Computed values

Crystal & Symmetry & Case & Functional & Remark & Formation energy E_f [eV] \\
\hline
Cs₂RbGaF₆ & Fm-3m, no. 225 & neutral Rb on the Cs site (Rb_Cs), 40-atom supercell, referenced to the pure elements & BLYP & doubtful: it includes the strain energy of another functional's geometry & 0.13 \\
VWRh₆ & P-6m2, no. 187 & neutral N in an interstitial position (Nᵢ), 24-atom supercell, referenced to the pure elements & PET-OMat-S (machine-learned potential) & - & 1.13 \\
Y₃O & P6₃22, no. 182 & neutral O vacancy (V_O), Y-rich case, periodic cell with 24 atoms & r2SCAN+SOC & - & -0.01 \\
ZnIn₂S₄ & P6₃mc, no. 186 & neutral In vacancy (V_In) (4-fold site), 42-atom supercell, referenced to the pure elements & vdW-DF-C09 & doubtful: it includes the strain energy of another functional's geometry & 3.77 \\
In3GaP2As2 & Fmm2 & neutral Ga interstitial, 32-atom cell, from the pure elements & SevenNet-l3i5 (machine-learned potential) & - & 1.88 \\
Ca₂RhPd₃Ge₄ & P-4m2, no. 115 & neutral Rh vacancy (V_Rh), 40-atom supercell, referenced to the pure elements & PBEsol & - & 2.07 \\
BaSr₃Pd & I4mm, no. 107 & neutral Sr vacancy (V_Sr) (9-fold site), 25-atom supercell, referenced to the pure elements & PET-OMat-S (machine-learned potential) & - & 1.03 \\
V₂CSi & P6₃/mmc, no. 194 & neutral Si on the vanadium site (Si_V), 32-atom supercell, referenced to the pure elements & LAK & doubtful: it includes the strain energy of another functional's geometry & 3.98 \\
Hf2ZrPd9 & P4/mmm & neutral Hf vacancy, 24-atom cell, from the pure elements & r2SCAN+SOC & doubtful: it includes the strain energy of another functional's geometry & 3.76 \\
Ba₃Sc₂TaO₉ & P-3m1, no. 164 & neutral Ba on the Sc site (Ba_Sc), 30-atom supercell, referenced to the pure elements & PBEsol & - & 5.75 \\
2H-NbTe₂ & - & neutral Nb vacancy (V_Nb), Te-rich case, periodic cell with 24 atoms & optB88-vdW & doubtful: it includes the strain energy of another functional's geometry & 1.01 \\
Mg₁₄CuAl & P-6m2, no. 187 & neutral Al on the Mg site (Al_Mg) (next to 2 Cu and 10 Mg), 48-atom supercell, referenced to the pure elements & r2SCAN & doubtful: a reported test of magnetic order or of stability may not show what is said of it & 0.11 \\
SrAl₂S₄ & Cccm, no. 66 & neutral S vacancy (V_S) (site 2 of 2), 28-atom supercell, referenced to the pure elements & MS2 & doubtful: it includes the strain energy of another functional's geometry & 3.83 \\
Hf₂TiZrO₈ & I-4, no. 82 & neutral Ti vacancy (V_Ti), 48-atom supercell, referenced to the pure elements & MACE-MPA-0 (machine-learned potential) & - & 14.34 \\
ScIn4GaN6 & Cm & neutral In vacancy (site 3 of 4), 36-atom cell, from the pure elements & PBEsol & - & 6.53 \\
Cd₂Hg₂SeTe₃ & Amm2, no. 38 & neutral Se on the Hg site (Se_Hg), 32-atom supercell, referenced to the pure elements & TPSS & doubtful: it includes the strain energy of another functional's geometry & 1.27 \\